Computed values

W4S5Se3 (Pm), Pm order with 45% unlike pairs by PET-OMat-S (machine-learned potential) (remark: doubtful: it includes the strain energy of another functional's geometry) => energy relative to the Pm order with 35% unlike pairs -6.020 meV/atom